Calculated properties

| formula | symmetry | case | theory | near-Fermi-level density of states (DOS, window half-width ≈ 0.4 eV) [states/eV per atom] |
|---|---|---|---|---|
| Al5 Ni1 | I4/mcm | Sn replacing Al (Sn_{Al}) (10-fold site), sublattice concentration 1/40 | r²SCAN+SOC | 0.268 |
| Al5 Mo1 | P6_322 | Hf replacing Mo (Hf_{Mo}), sublattice concentration 1/8 | DFT-r2SCAN | 0.220 |
| ScPd5Sb | P4/mmm | - | MN15-L | 0.225 |
| TiGaAl | I41/amd | Nb substituting for Ti, 1 in 8 | DFT (LDA) | 0.470 |
| ordered PtSe1.6Te0.4 | P3m1 | - | DFT-PBEsol | 0.327 |
| Al1 Ca1 Pt1 Sr1 | R3m | Au replacing Pt (Au_{Pt}), 25% Au doping | DFT-HSE06 | 0.661 |
| Ta2WO6 | P42/mnm | - | TM | 0.316 |
| Ca4 Sr3 Zn1 | P4/mmm | neutral Ca-on-Sr antisite (Ca_{Sr}) (site 1 of 2), 32 atoms/cell | DFT-r2SCAN | 1.088 |